{"formula": "CoAl", "sg": "Pm-3m", "case": "in tension along [111], other stresses relaxed", "xc": "DFT-r2SCAN", "remark": "run without spin, though a magnetic state lies lower at the highest stress", "distance between the Co-Al neighbours that the load stretches most (at 0% tensile strain) [Å]": 2.442, "distance between the Co-Al neighbours that the load stretches most (at 1% tensile strain) [Å]": 2.466, "distance between the Co-Al neighbours that the load stretches most (at 2.5% tensile strain) [Å]": 2.503, "distance between the Co-Al neighbours that the load stretches most (at 5% tensile strain) [Å]": 2.564, "distance between the Co-Al neighbours that the load stretches most (at 7.5% tensile strain) [Å]": 2.625, "distance between the Co-Al neighbours that the load stretches most (at 10% tensile strain) [Å]": 2.686}